First-principles data

Calculations on Y2MnCu3Ga4 intermetallic in P-4m2 with r2SCAN yield a relative change in magnetic moment per unit volumetric strain, (dM/M)/(dV/V) of 0.50 and a bulk modulus −V(∂P/∂V) of 96.9 GPa.
With r2SCAN, we obtain for Zr6CoIn2 in P-62m a relative change in magnetic moment per unit volumetric strain, (dM/M)/(dV/V) of 0.75 and a bulk modulus −V(∂P/∂V) of 105 GPa.
Calculations on Pr5Rh4Sn10 intermetallic in P4/mbm with r2SCAN yield a Sn 5p electron count per atom (filled states) of 2.6 and an occupied Sn 5p band center relative to the Fermi level of -2.65 eV.
With r²SCAN + SOC, we obtain for KCON5 in P21/c an energy separation of the spin-split valence bands of 0.00 meV, an α (VB spin splitting) of 0.00 eV Å, a SOC-induced conduction-band spin splitting of 0.00 meV and a spin-splitting coefficient α_CB of 0.00 eV Å.
With r2SCAN, we obtain for La4Mg3Fe2 intermetallic in P2/m a mean net atomic charge of La from Bader analysis of 0.83 e, a mean net atomic charge of Mg from Bader analysis of -0.13 e and a mean net atomic charge of Fe from Bader analysis of -1.48 e.
With r²SCAN+rVV10, we obtain for the cesium calcium magnesium chloride Cs3Ca2MgCl9 in P-3m1 an average Bader volume per Cs atom of 37.2 Å3, an average Bader volume per Ca atom of 12.6 Å3, an average Bader volume per Mg atom of 5.5 Å3 and an average Bader volume per Cl atom of 32.4 Å3.
With HSE06, we obtain for K2CaCr2O8·2H2O in P-1 a calculated energy band gap of 4.51 eV.
Calculations on MnPtGa in P-62m with r2SCAN yield a Mn-3d N(E_F) per eV per Mn atom of 0.28, a Pt-5d N(E_F) per eV per Pt atom of 0.31, a Ga-4s N(E_F) per eV per Ga atom of 0.057 and a Ga-4p N(E_F) per eV per Ga atom of 0.34.
Calculations on Hf3TiZn2 intermetallic in P4mm with r2SCAN yield an imaginary part of the interband dielectric function at 0.5 eV of 25, an imaginary part of the interband dielectric function at 0.75 eV of 20, an imaginary part of the interband dielectric function at 1 eV of 25, an imaginary part of the interband dielectric function at 1.25 eV of 24, an imaginary part of the interband dielectric function at 1.5 eV of 21 and an imaginary part of the interband dielectric function at 2 eV of 22.
With r²SCAN+rVV10, we obtain for La2Ba2Sb2O in I4/mmm a relative change in magnetic moment per unit volumetric strain, (dM/M)/(dV/V) of -9.88 and a bulk modulus −V(∂P/∂V) of 47.6 GPa.
With r2SCAN, we obtain for Ca2PtIn3 in P63/mmc a principal EFG component V_zz at the Ca site of 0.81 ×10²¹ V/m², a quadrupole asymmetry parameter for calcium of 0.00, an absolute value of the nuclear quadrupole coupling constant of calcium of 0.800 MHz, a highest nuclear quadrupole resonance frequency of calcium of 0.171 MHz, a principal EFG component V_zz at the In site of -9.90 ×10²¹ V/m² and a quadrupole asymmetry parameter for indium of 0.24.
With r2SCAN, we obtain for Y3AuZn2 intermetallic in P4/mmm an Y 4d electron count per atom (filled states) of 2.4, an occupied Y 4d band center relative to the Fermi level of -2.00 eV, an Au 5d electron count per atom (filled states) of 9.6, an occupied Au 5d band center relative to the Fermi level of -5.13 eV, a Zn 3d electron count per atom (filled states) of 9.9 and an occupied Zn 3d band center relative to the Fermi level of -7.21 eV.